Calculated properties

Ag₃AuO₂ (space group R3̄m, #166) by HSE → optical dielectric constant 5.85, index of refraction 2.42, birefringence δ 0.097, normal-incidence reflectance below the band gap 0.172, electronic polarizability αe 15.7 Å³ per formula unit
Mg₇SiN₆ (space group Ibam, #72) by r²SCAN → optical dielectric constant 4.84, ionic part of the relative permittivity 8.11, index of refraction 2.20, birefringence δ 0.026, normal-incidence reflectance below the band gap 0.141, electronic polarizability αe 21.2 Å³ per formula unit
Sr₂FeCrAsO₃ (space group P4/nmm, #129) by r²SCAN and PBEsol+U → optical dielectric constant 11.5, ionic part of the relative permittivity 9.51, index of refraction 3.39, birefringence δ 1.200, normal-incidence reflectance below the band gap 0.296, electronic polarizability αe 22.7 Å³ per formula unit
CaGe(SO₄)₃ (space group R3c, #161) by HSE → optical dielectric constant 2.47, index of refraction 1.57, birefringence δ 0.002, normal-incidence reflectance below the band gap 0.049, electronic polarizability αe 17.9 Å³ per formula unit
CuMnF₆ (space group R3̄, #148) by HSE → optical dielectric constant 2.96, index of refraction 1.72, birefringence δ 0.036, normal-incidence reflectance below the band gap 0.070, electronic polarizability αe 8.69 Å³ per formula unit
Rb₄PbO₄ (space group P1̄, #2) by HSE → optical dielectric constant 2.88, index of refraction 1.70, birefringence δ 0.039, normal-incidence reflectance below the band gap 0.067, electronic polarizability αe 19.4 Å³ per formula unit
β-Ca₃Al₂N₄ by HSE → optical dielectric constant 4.79, index of refraction 2.19, birefringence δ 0.034, normal-incidence reflectance below the band gap 0.139, electronic polarizability αe 15.9 Å³ per formula unit
GeAs₄S₈ (space group F4̄3m, #216) by HSE → optical dielectric constant 9.66, index of refraction 3.11, birefringence δ 0.000, normal-incidence reflectance below the band gap 0.263, electronic polarizability αe 52.4 Å³ per formula unit
Mn3Fe2Ge3O12 (space group Ia-3d) by r²SCAN+U and HSE06 → optical dielectric constant 4.09, ionic part of the relative permittivity 15.3, index of refraction 2.02, birefringence δ 0.000, normal-incidence reflectance below the band gap 0.114, electronic polarizability αe 26.8 Å³ per formula unit; vs measured: refractive index = 2.044 (at 589 nm)
Nd₅As₂O₁₀Cl (space group C2/m, #12) by r²SCAN → optical dielectric constant 4.09, ionic part of the relative permittivity 17.8, index of refraction 2.02, birefringence δ 0.087, normal-incidence reflectance below the band gap 0.114, electronic polarizability αe 34.9 Å³ per formula unit
Sr₂SiTe₂Se₂ (space group P2₁/m, #11) by HSE → optical dielectric constant 5.97, index of refraction 2.44, birefringence δ 0.092, normal-incidence reflectance below the band gap 0.176, electronic polarizability αe 31.5 Å³ per formula unit
Cu₂InAlSe₃S (space group P1, #1) by HSE → optical dielectric constant 6.85, index of refraction 2.62, birefringence δ 0.030, normal-incidence reflectance below the band gap 0.200, electronic polarizability αe 28.0 Å³ per formula unit
BaSr₂CaSe₄ (space group P2/m, #10) by r²SCAN and r²SCAN+rVV10 → optical dielectric constant 4.86, ionic part of the relative permittivity 6.94, index of refraction 2.21, birefringence δ 0.006, normal-incidence reflectance below the band gap 0.141, electronic polarizability αe 33.1 Å³ per formula unit
Bi₄Te₃S₃ (space group R3m, #160) by r²SCAN and r²SCAN+rVV10 → optical dielectric constant 16.8, ionic part of the relative permittivity 48.8, index of refraction 4.10, birefringence δ 0.962, normal-incidence reflectance below the band gap 0.370, electronic polarizability αe 60.8 Å³ per formula unit
BaSrMnO₄ (space group I4mm, #107) by HSE → optical dielectric constant 5.23, index of refraction 2.29, birefringence δ 0.123, normal-incidence reflectance below the band gap 0.153, electronic polarizability αe 13.5 Å³ per formula unit
C₁₂H₈Br₂MnN₄ (space group Pnnm, #58) by r²SCAN+rVV10 and HSE06 (remark: has imaginary modes) → optical dielectric constant 2.82, index of refraction 1.68, birefringence δ 0.240, normal-incidence reflectance below the band gap 0.064, electronic polarizability αe 32.2 Å³ per formula unit, highest polar LO phonon frequency 3224 1/cm